Simulation summary

[r2SCAN+U] ZnMnFe4O8 (#216), (100) surface plane (remark: may be polar): surface formation energy = 1.45 J/m^2
[hybrid DFT (HSE06)] In6TeO12 (#148): calculated band gap = 2.93 eV
[r2SCAN, with independent particles] LuNiSn4 (#65): Im(ñ) of the film at 193 nm = 2.29, film refractive index at 193 nm = 0.95
[DFT (r2SCAN)] Ni5GaAl2 (#65), (221) surface plane, nonmagnetic calculation: work function φ = 4.90 eV
[DFT (r2SCAN)] TiVTc2 (Fm-3m), (210) surface: work function φ = 4.03 eV
[DFT (r2SCAN)] Y2Co17 (#166), (10-11) surface plane: work function φ = 3.84 eV
[AMSET without the carriers' screening of phonons (r2SCAN's bands fitted to HSE06's, with spin-orbit coupling)] γ-In2Se3 (P61): ratio of POP to total scattering rate for electrons in the pristine crystal at T = 600 K = 98 %, ratio of the maximum n-type power factor along the best axis to the worst-axis power factor at the same carrier concentration (AMSET, 600 K) = 1.0, maximum n-type power factor along the best axis at 600 K (AMSET) = 4.2 μW/(cm K²), electrical conductivity at an electron concentration of 10¹⁹ cm⁻³ and 600 K (AMSET) = 113 S/cm, AMSET-calculated mobility at 600 K for an electron concentration of 10¹⁹ cm⁻³ = 71 cm²/Vs
[DFT (r2SCAN)] Ti8Tl4CN3 (#164): V/N = 14.8 Å3/atom